Y3CoTe in P21/m, (110) surface, 13.8 Å film by HSE03 → work function 3.16 eV
IrRh2CoAl4 in R-3m, (10-10) surface, 3.6 Å film by r2SCAN+rVV10 → work function 4.36 eV
AuScBa in P4/nmm, No. 129, (100) surface plane, 12.0 Å thin film by HSE06 hybrid DFT → work function 2.51 eV
Y$_5$CN$_4$ in R$\bar{3}$m, No. 166, (11$\bar{2}$0) surface plane, 3.4 Å thin film by r2SCAN meta-GGA → work function 2.49 eV